First-principles data

NaLuS$_{2}$ (sodium lutetium sulfide) in R$\bar{3}$m, (10$\bar{1}$1) facet, terminated by half a plane of Na over S, from the bulk band edges / HSE06 / E$_{vac}$ − E$_{VBM}$ 5.7 eV
SrZn(CO3)2 in R-3, (01-12) surface, ending in half a plane of O over C, O, half a plane of O and SrZn, from the bulk band edges / r2SCAN / E$_{vac}$ − E$_{VBM}$ 7.2 eV
Ba$_{3}$Rh(CN)$_{3}$ (0001) in P6$_{3}$/m, terminated by Ba3Rh(CN)3 over Ba3Rh(CN)3, from the bulk band edges / HSE06 / E$_{vac}$ − E$_{VBM}$ 2.5 eV
ordered Sb$_{2}$Se$_{0.75}$S$_{2.25}$ (011) in P$\bar{1}$, terminated by 2 S over Se, from the bulk band edges / HSE06 / E$_{vac}$ − E$_{VBM}$ 6.2 eV